First-principles data

At the r²SCAN level, SmPaO₄ (space group Fd-3m, cubic) shows a crystallographic density D_x of 9.18 g/cm³ and a formation energy with respect to competing phases of 20 meV atom⁻¹.

According to r²SCAN, CsTa₂₈Nb₁₆Bi₈ (space group Cmmm, orthorhombic) has a crystallographic density D_x of 12.41 g/cm³, a formation energy with respect to competing phases of 26 meV atom⁻¹, a cohesive energy (E_coh) of 6.54 eV atom⁻¹ and a D(E_F) of 1.01 per eV per atom.